formula & system & functional & remark & ΔBE(As 3d) vs. defect-free bulk [eV] \\
\hline
GaAs & As-on-Ga antisite neighboring a substitutional Be impurity at the Ga site, charge +1, atom: As with 4 As at 2.48 to 2.49 Å, part of the defect & HSE06 ΔSCF on r2SCAN geometries & such values missed their lab check; one k-point can split like atoms by about 0.3 eV & 2.21 \\